Ag$_{3}$ZnIn in P-1 / r²SCAN / n(In 5p) per atom summed over filled states: 2.8 / occupied In 5p band center relative to the Fermi level: -3.50 eV
MnRh$_{3}$Zn$_{4}$ in P4/mmm / r²SCAN / Drude plasma frequency: 4.78 eV / rms Fermi velocity ⟨v_F²⟩^(1/2): 5.81 ×10⁵ m/s / electrical resistivity times electron MFP: 13.4 ×10⁻¹⁶ Ω m² / lowest plasma frequency ω$_{p}$: 3.56 eV / largest principal plasma frequency: 5.29 eV / electrical resistivity times electron mean free path (ρ·λ) for transport along the best axis: 10.8 ×10⁻¹⁶ Ω m²